{"formula": "CsNa3Li12Ge4O16", "sg": "I4/m", "case": "holes in the valence band", "xc": "HSE06 with spin–orbit coupling", "S (300 K, doping 1e+18 cm⁻³) [μV/K]": 686, "S (300 K, doping 1e+19 cm⁻³) [μV/K]": 488, "S (300 K, doping 1e+20 cm⁻³) [μV/K]": 292, "S (300 K, doping 1e+21 cm⁻³) [μV/K]": 109}
{"formula": "BaGaTaO5", "sg": "C2/c", "case": "electrons", "xc": "HSE06 with spin–orbit coupling", "S (300 K, doping 1e+18 cm⁻³) [μV/K]": -464, "S (300 K, doping 1e+19 cm⁻³) [μV/K]": -270, "S (300 K, doping 1e+20 cm⁻³) [μV/K]": -110, "S (300 K, doping 1e+21 cm⁻³) [μV/K]": -56}
{"formula": "ZnSO4·H2O", "sg": "C2/c", "case": "holes in the valence band", "xc": "r²SCAN with spin–orbit coupling", "S (300 K, doping 1e+18 cm⁻³) [μV/K]": 633, "S (300 K, doping 1e+19 cm⁻³) [μV/K]": 436, "S (300 K, doping 1e+20 cm⁻³) [μV/K]": 244, "S (300 K, doping 1e+21 cm⁻³) [μV/K]": 91}
{"formula": "Sr3P4", "sg": "Fdd2", "case": "mobile electrons", "xc": "HSE06 with spin–orbit coupling", "S (300 K, doping 1e+18 cm⁻³) [μV/K]": -539, "S (300 K, doping 1e+19 cm⁻³) [μV/K]": -345, "S (300 K, doping 1e+20 cm⁻³) [μV/K]": -176, "S (300 K, doping 1e+21 cm⁻³) [μV/K]": -44}
{"formula": "Pd5InP", "sg": "P4/mmm", "case": "mobile electrons", "xc": "r²SCAN with spin–orbit coupling", "remark": "The undoped crystal's own electrons and holes change the coefficient by 10 μV/K or more up to 10²¹ per cm³ at 300 K, up to 10²¹ at 600 K and up to 10²¹ at 900 K, and the second set's often at heavier doping and lower temperature too. Those values hang on the overlap, and on giving electrons and holes the same relaxation time. r2SCAN can close a real gap", "S (300 K, doping 1e+18 cm⁻³) [μV/K]": -1, "S (300 K, doping 1e+19 cm⁻³) [μV/K]": -1, "S (300 K, doping 1e+20 cm⁻³) [μV/K]": -1, "S (300 K, doping 1e+21 cm⁻³) [μV/K]": -2}
{"formula": "HoBi2O4Cl", "sg": "P4/mmm", "case": "holes in the valence band", "xc": "r²SCAN with spin–orbit coupling", "S (300 K, doping 1e+18 cm⁻³) [μV/K]": 580, "S (300 K, doping 1e+19 cm⁻³) [μV/K]": 382, "S (300 K, doping 1e+20 cm⁻³) [μV/K]": 195, "S (300 K, doping 1e+21 cm⁻³) [μV/K]": 80}
{"formula": "La3ONS2", "sg": "C2/m", "case": "holes", "xc": "r²SCAN with spin–orbit coupling", "S (300 K, doping 1e+18 cm⁻³) [μV/K]": 716, "S (300 K, doping 1e+19 cm⁻³) [μV/K]": 518, "S (300 K, doping 1e+20 cm⁻³) [μV/K]": 323, "S (300 K, doping 1e+21 cm⁻³) [μV/K]": 143}
{"formula": "WTe2", "sg": "P-6m2", "case": "electrons", "xc": "r²SCAN with spin–orbit coupling", "remark": "The undoped crystal's own electrons and holes change the coefficient by 10 μV/K or more up to 10¹⁹ per cm³ at 900 K, and the second set's often at heavier doping and lower temperature too. Those values hang on the gap, and on giving electrons and holes the same relaxation time. r2SCAN usually makes a gap too narrow. HSE06 gives these bands a gap of 0.97 eV", "S (300 K, doping 1e+18 cm⁻³) [μV/K]": -587, "S (300 K, doping 1e+19 cm⁻³) [μV/K]": -391, "S (300 K, doping 1e+20 cm⁻³) [μV/K]": -211, "S (300 K, doping 1e+21 cm⁻³) [μV/K]": -65}